Crystal	Space group	System	Functional	Result
ordered Ge$_{1.5}$Si$_{1.5}$N$_4$	P$\bar{6}$	-3% biaxial strain in the (0001) plane, other dimensions held	PBEsol	mean distance to the closest neighbouring atom 1.735 Å; shortest center-to-vertex distance in the Si coordination polyhedron 1.697 Å; maximum distance from Si to its first-shell neighbors 1.732 Å
SbGaSe$_2$Te	Pm	+4.5% uniaxial strain along [100], other dimensions held	PBE+D3(BJ)	mean distance to the closest neighbouring atom 2.641 Å; shortest center-to-vertex distance in the Ga coordination polyhedron 2.457 Å; maximum distance from Ga to its first-shell neighbors 3.668 Å